DFT results

Within r²SCAN, a silicon monovacancy next to antisite carbon on the silicon sublattice in 4H-silicon carbide (hk configuration on the Si sublattice, M = 2 μB (q = 0) and 3 μB (q = -1), metastable geometry in the 0 charge state) (remark: may be a broken-symmetry spin state; the spin is unsure; such barriers missed their lab check, and real ones can be far lower) is found to have a classical hole-capture energy barrier from the crossing of the configuration-coordinate curves, initial charge -1 of 0.58 eV and a Marcus-theory energy barrier to hole capture, initial charge -1 of 0.55 eV.
Within HISS, a hydrogen interstitial next to hafnium-site tungsten in HfZrO4 (HZO) [Pc] (M_tot = 0 μ_B at q = +3, M_tot = 1 μ_B at q = +2) (remark: the pair isn't bound at some charges; the host also self-traps holes; such barriers missed their lab check, and real ones can be far lower) is found to have a classical hole-capture energy barrier from the crossing of the configuration-coordinate curves, initial charge +2 of 1.31 eV and a Marcus-theory energy barrier to hole capture, initial charge +2 of 1.08 eV.